Formula & Symmetry & Functional & Result \\
\hline
Tm3Co4Ni3B2 & C2/m & PBE & average volume per atom 12.8 A^3/atom \\
AsFe$_3$O$_6$ & P1 & r2SCAN+U & average volume per atom 10.3 A^3/atom \\
barium calcium fluoride (BaCa$_2$F$_6$) & P$\bar{3}$m1 & HSE06 & net magnetic moment μ 0.00 Bohr magnetons per atom \\
Hf-Ni-Al compound Hf$_4$NiAl$_2$ & Cmmm & r2SCAN & calculated band gap 0.00 eV \\